formula  space group  case  functional  remark  result
an extra Pt atom in fluorosilicate glass (SiOF) with 7% F  -  charge -1, mean over cells' lowest sites  r²SCAN  this method missed its lab check; the glass is a bond-switching model  distance from Pt to its nearest atom 2.11 Å
2H-phase MoS₂ (P63/mmc) with 2.08% Se-for-S substitution (dopant concentration 7.7×10²⁰ cm⁻³)  -  layered crystal in bulk form, neutral dopant superlattice, r2SCAN+rVV10 cell parameters of the undoped host, SOC excluded  r²SCAN on r²SCAN+rVV10 geometries  the same calculation in HSE06 missed its lab check  computed change in the band gap on doping (between the host-like band edges) -0.009 eV
one gallium atom adsorbed on a graphene sheet  -  -  GGA-PBEsol  the same calculation in r2SCAN+rVV10 missed its lab check on barriers  hopping diffusion barrier in the easiest direction 0.137 eV
TaCl₅ on the unpassivated, Ti-terminated (111) surface of TiN  -  non-dissociative adsorption, θ = 1.08 nm⁻²  r²SCAN+rVV10  the program warned about an electronic state; may include a change of the slab's magnetic state; the slab's magnetism is unchecked; the slab's magnetism is probably much exaggerated; at best metastable, as a reacted form is lower in r2SCAN+rVV10  shortest bond from adsorbate Ta to surface Ti 2.64 Å; shortest bond from adsorbate Cl to surface Ti 2.44 Å; largest change in Ta-Cl bond length on adsorption 0.249 Å
cubic ordered In₀.₂₅Al₀.₇₅As  P-43m, cubic  vanadium dopant on an Al site, alloy with an ordered atomic arrangement  DD-RSH-CAM  this method missed its lab check on levels  zero phonon line (hole capture at charge -1) 1.29 eV; relaxation energy (hole capture at charge -1) 0.22 eV; mean phonon energy (hole capture at charge -1) 27 meV; lower bound on the Huang Rhys factor (hole capture at charge -1) 7.9; classical barrier to nonradiative capture (hole capture at charge -1) 1.33 eV; emission peak if radiative (hole capture at charge -1) 1.07 eV
Rh(Me-amd)(CO) + GeH₄ → RhH(Me-amd)(GeH₃)(CO) (oxidative addition, gas phase)  -  Me-amd: N,N'-dimethylacetamidinate  r²SCAN-D4//ωB97X-D3(BJ)  the same calculation in ωB97M-V missed its lab check on transition metals' reaction enthalpies  reaction enthalpy at 298 K -172.3 kJ/mol
HF-induced Si–C bond scission in Si(OH)₃–CH₃ (low-k OSG cluster model) in water  -  1 extra explicit H2O, 1 M etchant, associative mechanism  r²SCAN-D4/SMD//B3LYP-D4  this method missed its lab check  Gibbs energy of the reactant complex relative to the separated reactants (25 °C) 13.3 kJ/mol; Gibbs energy of the first transition state relative to the separated reactants (Si-F forms, 25 °C) 163.0 kJ/mol; Gibbs energy of the intermediate relative to the separated reactants (adduct, 25 °C) 140.6 kJ/mol; Gibbs energy of the second transition state relative to the separated reactants (Si-C breaks and H transfer, 25 °C) 144.8 kJ/mol; Gibbs energy of the product complex relative to the separated reactants (25 °C) -97.7 kJ/mol
single Ir adatom at a triangular-microfacet step edge (B step) on the (111) face of Al  -  -  GGA-PBEsol  the same calculation in r2SCAN+rVV10 missed its lab check on barriers; the adatom is metastable, as it's lower once it enters or rearranges the surface; it may sink or react before it hops  hopping barrier on the upper terrace 0.247 eV; hopping barrier along the step's foot 0.482 eV; barrier for descending the step by a hop, from its upper edge 0.505 eV; Ehrlich-Schwoebel barrier by a hop (descent saddle less terrace saddle) 0.543 eV; barrier for descending the step by exchange, from its upper edge 0.007 eV; Ehrlich-Schwoebel barrier by exchange (descent saddle less terrace saddle) 0.045 eV
non-crystalline In-Zn oxide of metal composition In:Zn = 1:2  -  O atom (bonded to 1 In and 3 Zn; 3.24 Å from the defect) at interstitial H (charge -1; as a hydroxyl; nearest metals In at 2.5 Å, In at 2.6 Å, In at 2.8 Å, In at 2.9 Å and In at 3.3 Å)  r²SCAN  not checked against measurements; a learned potential made the glass; metals trap two of the electrons, and in HSE06 such forms are almost never as stable as charge +1; includes a lasting rearrangement of the glass; without the cell's charged background, about 0.2 eV higher per unit of positive charge; with the core hole its sign may differ  initial-state O 1s binding-energy shift (relative to its element's mean in the defect-free film) 0.07 eV; initial-state O 1s binding-energy shift (relative to the same atom without the defect) 0.09 eV
a single Ti adatom at a B step (with a triangular microfacet) of Mg(0001)  -  -  transition-state theory on r²SCAN+rVV10  this method missed its lab check on barriers; the adatom is metastable, as it's lower once it enters or rearranges the surface  rate per path of hopping along the step's foot (25 °C) 5.1e+09 s⁻¹; rate per path of hopping along the step's foot (100 °C) 1.7e+10 s⁻¹; rate per path of hopping along the step's foot (250 °C) 7.2e+10 s⁻¹
hexagonal titanium diboride  P6/mmm, hexagonal  Nb impurity, rich limits from the elemental reference phases or the onset of spontaneous vacancy formation, neglecting secondary compound phases  PBEsol on r²SCAN geometries  the same calculation in r2SCAN missed its lab check; may not be converged with the cell's size; this route is in doubt  equilibrium activation energy of diffusion by Ti vacancies, from its most stable site (Ti-rich) 12.82 eV; equilibrium activation energy of diffusion by Ti vacancies, from its most stable site (B-rich) 9.43 eV
amorphous Ga-Zn oxide (Ga:Zn = 5:1)  -  O atom (bonded to 2 Ga and 1 Zn; 2.95 Å from the defect) at an O vacancy holding two H (charge 0; as two H on metals; the missing O was bonded to 3 Ga; nearest metals Ga at 1.8 Å, Ga at 2.1 Å, Ga at 2.2 Å, Ga at 3.1 Å and Zn at 3.4 Å)  HSE06 on r²SCAN geometries  such values missed their lab check; a learned potential made the glass  quadrupole coupling C_Q of ¹⁷O 6.31 MHz